DFT results

crystal	system	method	remark	result
an O vacancy with added F near the interface of amorphous La2O3 on amorphous SiO2	1.8 Å into the amorphous La2O3 from interface 1	HISS	one site in one model; a metastable level in HSE06; the glass itself may hold the carrier; the same calculation in HSE06 missed its lab check	(0/-1) charge transition level above the a-La2O3 VBM 4.89 eV
V_O defect in the interface region of a-La2O3 on a-HfO2	site with 1 Hf and 3 La neighbors in amorphous La2O3, 0.5 Å away from interface 1	TASK	one site in one model; the same calculation in HSE06 missed its lab check	(+1/0) charge transition level above the a-La2O3 VBM 3.42 eV; (0/-1) charge transition level above the a-La2O3 VBM 3.56 eV